crystal	method	remark	result
fcc cobalt(100)/tetragonal copper aluminum diselenide (103)	r²SCAN+rVV10	this method failed a lab check: work of separation	work of interfacial separation 1.82 J/m^2
cubic cadmium sulfide (110)/tetragonal AlGaAs₂(100) [zincblende (110)], fit 3	r²SCAN+rVV10	-	work of separation (WoS) 0.77 J/m^2; closest atomic contact across the interface 2.27 angstrom; interface dipole energy 0.00 eV
bilayer with gallium(II) sulfide on top of MgPSe₃	HSE06 with r²SCAN's spin-orbit shift	-	calculated energy gap of MgPSe₃ 3.039 eV; calculated energy gap of GaS 3.297 eV
lanthanum lutetium oxide/strontium hafnate heterojunction grown on SrHfO₃(001)	a dielectric-dependent hybrid + spin-orbit coupling	this method failed a lab check: barrier for electrons	band offset CBM(SrHfO₃) − CBM(LaLuO₃) -1.009 eV
titanium dioxide (100) [P4₂/mnm]/cubic Mg₃NF₃(100) heterojunction	r²SCAN+rVV10 with HSE06 band edges	-	band offset VBM(TiO₂) − VBM(Mg₃NF₃) -0.45 eV; band offset CBM(TiO₂) − CBM(Mg₃NF₃) -2.56 eV
hexagonal Ba₄Ta₂O₉(101̄0)/cubic beryllium sulfide (110)	r²SCAN+rVV10	-	work of interfacial separation 0.16 J/m^2; minimum distance across the interface d_min 3.07 angstrom; interface dipole potential -0.15 eV
enargite-type copper selenophosphate (110)/cubic indium antimonide (100)	r²SCAN+rVV10	-	work of interfacial separation 0.35 J/m^2; minimum distance across the interface d_min 2.56 angstrom; interface dipole potential 0.12 eV
cubic lanthanum aluminate (110)/half-Heusler LiAlGe(110) heterojunction	r²SCAN+rVV10 with HSE06 band edges	-	band offset VBM(LaAlO₃) − VBM(LiAlGe) -4.07 eV; band offset CBM(LaAlO₃) − CBM(LiAlGe) 0.48 eV
copper(001) on top of sodium tantalate (001)	r²SCAN+rVV10	this method failed a lab check: a work of adhesion's change between two substrates	work of separation (WoS) 0.92 J/m^2; work of adhesion (capped at twice the metal surface energy) 0.92 J/m^2; Young–Dupré contact angle 123 degrees
lead(111) on top of lanthanum scandate (001)	r²SCAN+rVV10	-	interfacial separation 2.56 angstrom
Pm-3m SrHg(100) on Pbcn CaB2O4(101)	r²SCAN+rVV10	-	minimum distance across the interface d_min 2.41 angstrom; interface dipole potential 0.71 eV
Fm-3m MgO(100) on I4mm Pb2ZrTiO6(110) [perovskite (100)]	r²SCAN+rVV10 with HSE06 band edges	-	band offset VBM(MgO) − VBM(Pb₂ZrTiO₆) -0.68 eV